Q: What does DFT-HSE06 give for oxygen interstitial near the heterointerface of an amorphous HfO2 film on amorphous InGa3Zn2O8 (3.4 Å into the amorphous HfO2 from interface 2, bonded to 2 Hf + 1 O at charge +2, bonded to 3 Hf at charge -2) (remark: one site in one model; includes a wider rearrangement of the stack; the defect moves or rebonds away from this site; not converged with the cell's size; its depth differs with its charge; this method missed its lab check)?
A: The ε(+1/-2) − E_VBM, a-InGa3Zn2O8 is 1.51 eV, the conduction band minimum of amorphous InGa3Zn2O8 minus the (+1/-2) charge transition level is 1.35 eV, the ε(+1/-2) − E_VBM, a-HfO2 is 1.42 eV and the conduction band minimum of amorphous HfO2 minus the (+1/-2) charge transition level is 4.13 eV.

Q: What does DFT-r2SCAN give for C on O's site with added H near the interface of amorphous Al2O3 on amorphous InGa3Zn2O8 (1.8 Å into the amorphous InGa3Zn2O8 from interface 1) (remark: one site in one model; a metastable level in HSE06; the glass itself may hold the carrier; the passivant doesn't stay bonded at the defect; includes a wider rearrangement of the stack; an unsure charge correction; its depth differs with its charge; the same calculation in HSE06 missed its lab check)?
A: The ε(+4/+3) − E_VBM, a-InGa3Zn2O8 is 1.20 eV.